LiVO<sub>3</sub> [Cm] by PET-OMAD-S (machine-learned potential) → bulk modulus B<sub>0</sub> 44 GPa
Ta<sub>2</sub>V<sub>2</sub>CN [P3m1], keeping the Ta<sub>2</sub>Nb<sub>2</sub>CN lattice by PBEsol → c-axis resistivity scaling figure of merit (ρ<sub>0λ</sub>) 15.44 10⁻¹⁶ Ω m²
In<sub>3</sub>GaP<sub>2</sub>Sb<sub>2</sub> [C2] by SCAN (remark: doubtful: it includes the strain energy of another functional's geometry) → excess enthalpy over a mechanical mixture of I-42d In<sub>2</sub>PSb and I-42d Ga<sub>2</sub>PSb 7.810 meV per atom
Rh<sub>2</sub>CuGe [Fm-3m] by LDA → formation energy -0.4 eV per atom
ordered GaP<sub>0.8</sub>Sb<sub>0.2</sub> [Imm2] by PBEsol → polycrystalline longitudinal elastic wave velocity v<sub>l</sub> 5.514 km/s, isotropic aggregate V<sub>S</sub> 3.216 km/s, θ<sub>D</sub> from the mean sound velocity 381.6 K
Cu<sub>2</sub>ZnSnSe<sub>3</sub>Te [Cm], +2.4% biaxial strain parallel to (001) by r2SCAN (remark: without LO-TO splitting) → highest Γ-point phonon frequency 213 cm⁻¹
Cd3Zn2Se2Te3 [R3m], +1.5% biaxial strain in the (0001) plane by r2SCAN → V/N 31 A^3/atom
Ga<sub>3</sub>TeSe<sub>2</sub> [Cm], +1% biaxial strain parallel to (001) by r2SCAN+D3(BJ) → softest optical mode frequency at q = 0 (negative if unstable) 50.67 cm⁻¹
In<sub>5</sub>PAs<sub>2</sub>Sb<sub>2</sub> [C2/m] by PBEsol → bulk modulus B<sub>0</sub> 64 GPa
Cu<sub>2</sub>ZnGeTe<sub>4</sub> [I-42m] by PBEsol (remark: without LO-TO splitting) → highest Γ-point phonon frequency 221 cm⁻¹
YCo2P2 [I4/mmm] by SevenNet-l3i5 (machine-learned potential) → softest optical mode frequency at q = 0 (negative if unstable) 150.5 cm⁻¹
Pt<sub>2</sub>AgZn [P4/mmm] by BLYP → formation energy -0.3 eV per atom
Ta<sub>6</sub>C<sub>3</sub>N [R3] by r2SCAN → 300 K lattice-scattering resistivity in the basal plane 84.64 μΩ·cm, phonon-induced electrical resistivity in the c direction at 300 K 73.00 μΩ·cm, λ<sub>e</sub>-ph 0.820, 300 K electron mean free path 2.316 nm
CaBi<sub>2</sub>SO<sub>3</sub> [Cm] by PBEsol → V/N 21 A^3/atom
Pb<sub>3</sub>GeSi<sub>10</sub> [R3m] by r2SCAN → formation energy 0.3 eV per atom
SrLuZn<sub>2</sub>Ga<sub>2</sub> [P-3m1] by r2SCAN → room-temperature resistivity 26 μΩ·cm
ZnAlPO [Pca2<sub>1</sub>] by AK13 → theoretical E<sub>gap</sub> 2.6 eV
MgZn2Te3 [P-3m1] by MACE-MPA-0 (machine-learned potential) → formation energy -0.4 eV per atom
HgSbAs [P3m1] by rev-vdW-DF2 → density of states within about 0.2 eV of the Fermi energy 0.281 states/eV per atom, ⟨v<sub>F</sub>⟩ 7.701 10⁵ m/s, Hill shear modulus 13.42 GPa, VRH Young's modulus 33.90 GPa, elastic stiffness c11 61.99 GPa, elastic stiffness c12 10.90 GPa
HfTa<sub>3</sub>P<sub>4</sub> [Pm-3m] by r2SCAN+rVV10+SOC (remark: doubtful) → density of states within about 0.2 eV of the Fermi energy 0.673 states/eV per atom
Mg<sub>2</sub>GaSi [Amm2] by r2SCAN+D3(BJ) → density of states within about 0.2 eV of the Fermi energy 0.166 states/eV per atom, ⟨v<sub>F</sub>⟩ 9.800 10⁵ m/s, orientationally averaged unscreened plasma frequency 4.825 eV, mean ρ<sub>0</sub> × λ over crystal directions 22.81 10⁻¹⁶ Ω m²
Sr<sub>6</sub>SnPbNF [F-43m] by PBEsol → V/N 28 A^3/atom
ThOHI [R-3m] by r2SCAN+D4 (remark: without LO-TO splitting) → highest Γ-point phonon frequency 1224 cm⁻¹
K<sub>2</sub>MgZnAu<sub>2</sub>Se<sub>4</sub> [C222] by PBEsol → mean high-frequency relative permittivity 6.008, direction-averaged n(0) 2.451
TiTaGaAl [Pmmm] by HISS → bulk modulus B<sub>0</sub> 155 GPa
CdInPSe [R3m], -1.5% [0001] uniaxial strain by PBEsol on HSE06 bands+SOC → directionally averaged electron mobility at 300 K 1885 cm²/(V s), electron mobility parallel to the applied stress at 300 K 1695 cm²/(V s), electron mobility μ<sub>e</sub> at 300 K averaged over directions normal to the stress axis 1980 cm²/(V s), p-type carrier mobility at 300 K (orientational average) 96.12 cm²/(V s), hole mobility along the stress direction at 300 K 159.1 cm²/(V s), average hole mobility perpendicular to the stress at 300 K 64.65 cm²/(V s)
MgCu<sub>2</sub>SiS<sub>4</sub> [I-42m] by PBEsol (remark: without LO-TO splitting) → highest Γ-point phonon frequency 499 cm⁻¹
TaVN<sub>2</sub> [Pmm2] by MACE-MPA-0 (machine-learned potential) (remark: without LO-TO splitting) → highest Γ-point phonon frequency 499 cm⁻¹
Cu2SiS3 [Cmc21] by PBE0-1/3 → V/N 18 A^3/atom
Sr<sub>2</sub>SbAsH<sub>2</sub> [Pm] by SevenNet-0+D3(BJ) (machine-learned potential) (remark: doubtful: it relaxed to a cell whose proportions differ from the given one's by over 8%) → maximum zone-centre vibrational frequency of the computational cell 2344 cm⁻¹
TiGaSi [Cmcm], -0.8% [010] uniaxial strain by CHGNet 0.3.0 (machine-learned potential) → softest optical mode frequency at q = 0 (negative if unstable) 66.93 cm⁻¹
AuPN2 [I-42d] by PBEsol → softest optical mode frequency at q = 0 (negative if unstable) 50.27 cm⁻¹